HSE06+D3 predicts that C6Br4O6Ru2 (space group No. 12) has a minimum first-shell distance around O of 1.136 Å and a distance from O to its farthest first-shell neighbor of 1.138 Å.
r2SCAN predicts that Mg3Cd2Zn3O8 (space group Cm) has a minimum first-shell distance around O of 1.947 Å and a distance from O to its farthest first-shell neighbor of 2.230 Å.
HSE06 gives ScO2 (space group No. 12) a minimum first-shell distance around O of 1.424 Å and a distance from O to its farthest first-shell neighbor of 2.124 Å.
r2SCAN+rVV10 gives C12H4I4O2S4 (space group No. 2) (remark: doubtful) a minimum first-shell distance around O of 1.239 Å and a distance from O to its farthest first-shell neighbor of 1.239 Å.
r2SCAN gives Ta6O (space group No. 12) a minimum first-shell distance around O of 2.190 Å and a distance from O to its farthest first-shell neighbor of 2.337 Å.
PBEsol gives delafossite CuInO2 (space group R-3m) (-1.5% uniaxial strain along [1-100]) (remark: doubtful) a minimum first-shell distance around O of 1.825 Å and a distance from O to its farthest first-shell neighbor of 1.825 Å.
r2SCAN+D3(BJ) predicts that C5FeO5 (space group No. 15) (at 6 GPa) (remark: doubtful) has a minimum first-shell distance around O of 1.137 Å.
HSE06 gives CuZnS2O8 (space group C2/m) a minimum first-shell distance around O of 1.454 Å and a distance from O to its farthest first-shell neighbor of 1.485 Å.
r2SCAN predicts that Ir2Bi5O12 (space group No. 12) has a minimum first-shell distance around O of 1.978 Å and a distance from O to its farthest first-shell neighbor of 2.450 Å.
HSE06+D3 predicts that α-CO (-2.4% [001] uniaxial strain) (remark: doubtful: two programs disagree under rev-vdW-DF2) has a minimum first-shell distance around O of 1.131 Å, a distance from O to its farthest first-shell neighbor of 1.131 Å and a mean transverse strain ε_trans of 1.593 %.
r2SCAN predicts that HfTaTi2O8 (space group No. 12) has a minimum first-shell distance around O of 1.979 Å and a distance from O to its farthest first-shell neighbor of 2.070 Å.
HSE06+D3 predicts that As2SO2 (space group No. 5) has a minimum first-shell distance around O of 1.794 Å and a distance from O to its farthest first-shell neighbor of 1.806 Å.
HSE06 gives SrO2 (space group No. 15) a minimum first-shell distance around O of 1.478 Å and a distance from O to its farthest first-shell neighbor of 1.478 Å.
HSE06+D3 predicts that CdSbO2F (space group No. 11) has a minimum first-shell distance around O of 1.960 Å and a distance from O to its farthest first-shell neighbor of 2.127 Å.
HSE06+D3 predicts that C6H4N2O (space group P21/c) has a minimum first-shell distance around O of 1.283 Å and a distance from O to its farthest first-shell neighbor of 1.283 Å.
r2SCAN predicts that ScTaO4 (space group No. 4) has a minimum first-shell distance around O of 1.950 Å and a distance from O to its farthest first-shell neighbor of 2.282 Å.